DFT results

DFT-r2SCAN run on YZrB4 (space group P6/mmm) finished: unscreened plasma energy of free electrons = 5.24 eV, least unscreened plasma energy over polarisations = 4.82 eV, lowest plasmon = 19.50 eV, sunlight absorbed by an opaque piece = 51 %, daylight through a 10 nm film = 30 %, width of hyperbolic range = 0.00 eV
DFT-r2SCAN run on Sr2In7 (space group P-3m1, trigonal) finished: unscreened plasma energy of free electrons = 4.74 eV, least unscreened plasma energy over polarisations = 3.45 eV, lowest plasmon = 10.96 eV, plasmonic quality −ε1/ε2 at 633 nm = 0.68, sunlight absorbed by an opaque piece = 30 %, daylight through a 10 nm film = 22 %
r2SCAN+rVV10 run on Ba2Ag2Br (space group R-3m, rhombohedral) finished: unscreened plasma energy of free electrons = 3.21 eV, least unscreened plasma energy over polarisations = 2.13 eV, plasmonic quality −ε1/ε2 at 633 nm = 0.25, sunlight absorbed by an opaque piece = 56 %, daylight through a 10 nm film = 51 %, width of hyperbolic range = 0.00 eV
DFT-r2SCAN run on YMgRh4 (space group F-43m, cubic) finished: unscreened plasma energy of free electrons = 4.55 eV, lowest plasmon = 9.57 eV, plasmonic quality −ε1/ε2 at 633 nm = 0.50, sunlight absorbed by an opaque piece = 30 %, daylight through a 10 nm film = 20 %, mean interband ε2 from 800 to 2500 nm = 61
DFT-r2SCAN run on Pd2AuZn9 (space group P4/mmm, tetragonal) finished: unscreened plasma energy of free electrons = 8.35 eV, least unscreened plasma energy over polarisations = 8.04 eV, lowest plasmon = 13.18 eV, plasmonic quality −ε1/ε2 at 633 nm = 1.0, sunlight absorbed by an opaque piece = 21 %, daylight through a 10 nm film = 27 %
DFT-r2SCAN run on V12WSi3 (space group Pmmm, orthorhombic) finished: unscreened plasma energy of free electrons = 2.06 eV, lowest plasmon = 21.55 eV, plasmonic quality −ε1/ε2 at 633 nm = 0.13, sunlight absorbed by an opaque piece = 35 %, daylight through a 10 nm film = 16 %, width of hyperbolic range = 0.00 eV
DFT-r2SCAN run on Sr2Cu3ZnSb4 (space group P-4m2) finished: unscreened plasma energy of free electrons = 4.62 eV, least unscreened plasma energy over polarisations = 0.70 eV, lowest plasmon = 13.19 eV, sunlight absorbed by an opaque piece = 49 %, daylight through a 10 nm film = 27 %, width of hyperbolic range = 0.92 eV
DFT-r2SCAN run on Sc3Pd2In (space group P4/mmm, tetragonal) finished: unscreened plasma energy of free electrons = 5.14 eV, least unscreened plasma energy over polarisations = 4.64 eV, lowest plasmon = 11.78 eV, plasmonic quality −ε1/ε2 at 633 nm = 0.25, sunlight absorbed by an opaque piece = 45 %, daylight through a 10 nm film = 41 %
DFT-r2SCAN run on Pd2PtTe2 (space group Ibam, orthorhombic) finished: unscreened plasma energy of free electrons = 3.78 eV, least unscreened plasma energy over polarisations = 3.38 eV, lowest plasmon = 16.55 eV, plasmonic quality −ε1/ε2 at 633 nm = 0.21, sunlight absorbed by an opaque piece = 41 %, daylight through a 10 nm film = 32 %
DFT-r2SCAN run on ZrTi2Rh2In3 (space group Amm2, orthorhombic) finished: unscreened plasma energy of free electrons = 2.75 eV, least unscreened plasma energy over polarisations = 1.97 eV, lowest plasmon = 13.50 eV, plasmonic quality −ε1/ε2 at 633 nm = 0.06, sunlight absorbed by an opaque piece = 41 %, daylight through a 10 nm film = 21 %
DFT-r2SCAN run on Ca3Au4Zn2In2 (space group P-3m1, trigonal) finished: unscreened plasma energy of free electrons = 5.07 eV, least unscreened plasma energy over polarisations = 4.06 eV, lowest plasmon = 8.89 eV, plasmonic quality −ε1/ε2 at 633 nm = 0.45, sunlight absorbed by an opaque piece = 34 %, daylight through a 10 nm film = 28 %
DFT-r2SCAN run on LiTh2Si2 (space group P4/mbm, tetragonal) finished: unscreened plasma energy of free electrons = 2.86 eV, least unscreened plasma energy over polarisations = 2.13 eV, lowest plasmon = 14.58 eV, sunlight absorbed by an opaque piece = 46 %, daylight through a 10 nm film = 19 %, width of hyperbolic range = 0.00 eV
DFT-r2SCAN run on Cr5B3 (space group I4/mcm, tetragonal) finished: unscreened plasma energy of free electrons = 4.58 eV, sunlight absorbed by an opaque piece = 37 %, daylight through a 10 nm film = 22 %, mean interband ε2 from 800 to 2500 nm = 47
DFT-r2SCAN run on CuAgAuAl (space group F-43m, cubic) finished: unscreened plasma energy of free electrons = 8.86 eV, lowest plasmon = 2.38 eV, width of clear window above plasmon = 0.00 eV, plasmonic quality −ε1/ε2 at 633 nm = 7.3, sunlight absorbed by an opaque piece = 20 %, daylight through a 10 nm film = 68 %
DFT-r2SCAN run on Y2CoB10 (space group Pbam, orthorhombic) finished: unscreened plasma energy of free electrons = 3.24 eV, least unscreened plasma energy over polarisations = 2.66 eV, sunlight absorbed by an opaque piece = 59 %, daylight through a 10 nm film = 35 %, mean interband ε2 from 800 to 2500 nm = 12
DFT-r2SCAN run on ScRuIn2 (space group Cmcm) finished: unscreened plasma energy of free electrons = 3.58 eV, least unscreened plasma energy over polarisations = 3.27 eV, lowest plasmon = 13.67 eV, sunlight absorbed by an opaque piece = 47 %, daylight through a 10 nm film = 20 %, width of hyperbolic range = 0.00 eV